Calculated properties

* initially bare tetragonal SrTiO3(001), SrO-ended, after replacing 0.8 O per nm² by S, 1.21 nm² surface cell: r²SCAN+rVV10 total number of ruptured back bonds in the cell 0
* Br adsorbed on clean ZrN(100), coverage 7.2 nm⁻², 0.84 nm² surface cell: r²SCAN+rVV10 total number of ruptured back bonds in the cell 0
* initially bare rutile SnO2(110), after replacing 4.7 O per nm² by 2 F each, 1.29 nm² cell: r²SCAN+rVV10 (remark: sensitive to the slab's thickness) total number of ruptured back bonds in the cell 0
* N-adsorbed Mo(211) (θ = 8.3 N/nm², initially adsorbate-free surface), 0.97 nm² surface cell: r²SCAN+rVV10 (remark: a rebuilt layer, which a real surface needn't reach; r2SCAN+rVV10's magnetism here may be an artefact) total number of ruptured back bonds in the cell 3